Computed values

| Formula | Symmetry | Functional | Calculated E_gap [eV] |
|---|---|---|---|
| GaTlK2Se6 | Cm | HSE06 | 0.74 |